Computed values

| compound | case | method | remark | core-level Ga 2p3/2 binding energy (from the vacuum level of the adsorbate-free surface, calibrated to one measured line) [eV] |
|---|---|---|---|---|
| clean amorphous InGaZnO4 | surface Ga atom (bonded to 4 O, and to Cl of the adsorbate; 2.1 Å below the adsorbate-free surface's top heavy atom) beside intact adsorbed ZrCl4, at a coverage of 0.86/nm² | r2SCAN ΔSCF on r2SCAN+rVV10 geometries | its lab check passed, but had no case like this; one small patch, and a learned potential made the glass; its calibration, in a metal, may not carry over | 1123.56 |